Calculated properties

According to vdW-DF3-opt1, a neutral calcium self-interstitial ($\mathrm{Ca_{i}}$) in Ba$_4$Ca$_5$ (space group I4/mmm) (Ca-rich case, periodic cell with 27 atoms) (remark: doubtful: it includes the strain energy of another functional's geometry) has a defect formation energy of 0.86 eV.
At the DFT-LDA level, MgPb2S2Se (space group P-3m1) (remark: doubtful: it includes the strain energy of another functional's geometry) shows an energy of formation of -0.80 eV/atom.
At the PET-MAD-S 1.6 (machine-learned potential) level, Sc$_3$Au$_3$ZnSn$_2$ (space group Amm2) shows a shear modulus (Hill average) of 25.15 GPa, a Young's modulus (Hill average) of 69.15 GPa, a highest zone-centre vibration of the computed cell of 219.3 cm⁻¹, a Poisson's ratio (Hill average) of 0.375, a longitudinal speed of sound in a polycrystal of 3.628 km/s and a transverse speed of sound in a polycrystal of 1.624 km/s.
According to vdW-DF3-opt1, a two-dimensional crystal of ZrS$_2$ (space group R$\bar{3}$m) (number of layers: 4) has a hole mass (harmonic mean over directions) of 0.257 m_e.
At the r2SCAN+rVV10 level, an arsenic dopant on an oxygen site (AsO) (next to 3 Ca and 3 Mg) in Ca$_2$MgO$_3$ (space group P$\bar{3}$m1) (substitution level 1/12) shows a net spin moment of the cell of 1 μB and a largest spin moment on one atom of 0.377 μB.
According to HSE, Ga$_2$Al$_3$P$_5$ (space group R3m) has a lattice constant a of 3.865 Å, a lattice constant c of 47.33 Å, a density of 3.054 g/cm³, a mean distance to the nearest neighbour of 2.365 Å and a shortest distance between two atoms of 2.363 Å.
At the GGA-PBEsol level, a ruthenium dopant on a cobalt site (RuCo) in cubic Laves phase NbCo$_2$ (substitution level 1/16) shows a substitution energy of 0.26 eV.
At the SevenNet-l3i5 (machine-learned potential) level, InPS$_3$ (space group Immm) shows an energy of formation of -0.26 eV/atom.
At the r²SCAN level, a neutral Te vacancy in Cu4TeSe5 (space group Pmmn) (40-atom cell, from the pure elements) shows a defect formation energy of 0.40 eV.
At the r²SCAN level, a neutral Ga interstitial in In2GaAl4As7 (space group R3m) (42-atom cell, from the pure elements) (remark: doubtful) shows a defect formation energy of 3.15 eV.
According to r²SCAN, BeZnGe2As4 (space group I-4) has a lattice constant a of 5.530 Å and a lattice constant c of 11.05 Å.
According to PET-MAD-S 1.6 (machine-learned potential), Sn$_2$PbCdS$_4$ (space group P4/mmm) has an elastic Debye temperature of 246.2 K.
At the r²SCAN level, a gallium dopant on a copper site (GaCu) in CsCl-type PdCu (with 12.5% gallium) shows a density of states within about 0.4 eV of the Fermi level of 0.386 states/eV per atom.
At the GGA-PBEsol level, SrLa$_5$In$_6$ (space group Immm) (remark: without LO-TO splitting) shows a top optical phonon of 143 cm-1.
At the AM05 level, a (100) slab of Mn$_4$RhCo$_3$ (space group I4/mmm) (8.1 Å slab) (remark: doubtful: it includes the strain energy of another functional's geometry) shows a surface energy of 2.97 J/m2.
According to BEEF-vdW, a neutral carbon self-interstitial ($\mathrm{C_{i}}$) in Sn$_5$Ge$_6$C (space group Cm) (relative to the pure elements, supercell of 36 atoms) (remark: doubtful: it includes the strain energy of another functional's geometry) has a defect formation energy of 1.37 eV.
According to vdW-DF-C09, the (001) surface of ZrTiN (space group C2/m) (9.9 Å film) has a work function of 3.21 eV.
At the r²SCAN level, a neutral Cu vacancy in AuCuNi3Sn2 (space group P1) (35-atom cell) shows a density of states within about 0.4 eV of the Fermi level of 0.650 states/eV per atom.
At the HSE level, a (100) slab of SrAu$_5$Zn (space group I$\bar{4}$m2) (7.1 Å slab) (remark: doubtful) shows a density of states within about 0.2 eV of the Fermi level of 0.201 states/eV per atom.
At the HSE12 level, a (10$\bar{1}$0) slab of Pb$_2$Sn$_4$S$_3$Se$_3$ (space group P$\bar{3}$m1) (3.6 Å slab) shows an ionization energy of 5.08 eV.
According to r²SCAN, a (110) slab of YScInAl (space group F$\bar{4}$3m) (10.0 Å slab) has a work function of 3.47 eV.
According to rev-vdW-DF2, a (001) slab of Nb$_6$Mo$_5$Ru (space group Immm) (6.8 Å slab) (remark: doubtful: it includes the strain energy of another functional's geometry) has a surface energy of 3.15 J/m2.
According to GGA-PBEsol, a (100) slab of Mg$_2$Pd$_2$In$_3$ (space group C2/m) (9.1 Å slab) has a surface energy of 0.99 J/m2.
At the BLYP level, a (110) slab of Sc$_4$ZrPd$_5$ (space group P4/mmm) (9.1 Å slab) shows a work function of 2.78 eV.
At the r2SCAN+D3(BJ)-ATM level, BaOsF$_6$ (space group R$\bar{3}$) shows a calculated band gap of 0.66 eV.
According to PET-OMat-S (machine-learned potential), ZrMo$_2$SiC$_4$ (space group P3m1) has a lowest optical phonon at the zone centre (negative if imaginary) of 87.46 cm⁻¹.
At the r²SCAN level, a neutral Y vacancy (13-fold site) in Y8Te (space group P-62m) (27-atom cell) shows a mean outward shift of the defect site's first shell of neighbours of 0.001 Å and a largest shift of a host atom of 0.228 Å.
At the r²SCAN level, a (11$\bar{2}$0) slab of InGa$_3$N$_2$Sb$_2$ (space group R3m) (9.5 Å slab) shows an ionization energy of 4.43 eV.
At the HSE level, a (001) slab of MgInBi (space group Pnma) (12.8 Å slab) shows a calculated band gap of 0.00 eV.
According to HISS, a (11$\bar{2}$0) slab of Sr$_2$NiCu (space group R3m) (6.2 Å slab) has a work function of 2.92 eV.
According to DD-RSH-CAM, a phosphorus dopant on an oxygen site (PO) (next to 1 Te) in gamma-TeO$_2$ (with 6.25% phosphorus) has a calculated gap between filled and empty levels of 2.360 eV, a net spin moment of the cell of 1 μB and a largest spin moment on one atom of 0.543 μB.
According to PBEsol+DMFT, Cr substituting for Y (15-fold site) in Y5Si3 (space group P63/mcm) (1 in 20) has a largest lasting moment of a d shell in the paramagnet of 4.402 μB and a largest instantaneous moment of a d shell of 4.482 μB.